{"compound": "AlNiCoSi₂", "space_group": "P2₁/m, no. 11", "method": "HSE12s", "remark": "doubtful: it includes the strain energy of another functional's geometry", "energy relative to the P2/c order [meV/atom]": 3.592}
{"compound": "GdInS2", "space_group": "R-3m", "method": "GGA-PBEsol", "computed band gap [eV]": 0.33}
{"compound": "PtRhScMg", "space_group": "F4̄3m, no. 216", "method": "LAK", "density of states within about 0.4 eV of the Fermi level [states/eV per atom]": 0.462}
{"compound": "Fe₃VTa₂", "space_group": "R3̄m, no. 166", "method": "LDA", "remark": "doubtful", "shear modulus (Hill average) [GPa]": 110.3, "Young's modulus (Hill average) [GPa]": 292.8, "elastic constant C11 [GPa]": 464.6, "elastic constant C12 [GPa]": 176.2, "elastic constant C13 [GPa]": 199.9, "elastic constant C33 [GPa]": 453.9}
{"compound": "TlSe-type GaInSe₂", "system": "ε_[110] = +1.6%, uniaxial", "method": "PET-OMAD-S (machine-learned potential)", "energy relative to the unstrained cell [meV/atom]": 0.630, "uniaxial stress, positive in tension [GPa]": 0.503}
{"compound": "XeC₂O₄F₂", "space_group": "C2/m, no. 12", "system": "1.5 GPa", "method": "SCAN+rVV10", "computed smallest direct gap [eV]": 3.428}
{"compound": "Y₂AsPO₆", "space_group": "R3m, no. 160", "method": "HSE", "formation energy [eV per atom]": -2.68}
{"compound": "ZnSnMg₂O₄", "space_group": "P2/m, no. 10", "method": "SCAN", "volume [Å³ per atom]": 11.3}